compound & method & BDE_298 [kJ mol⁻¹] \\
\hline
the gas-phase reaction Sb(tBu)3 → Sb(tBu)2 + tBu & ωB97M(2)//PBE0-D3(BJ) & 206.7 \\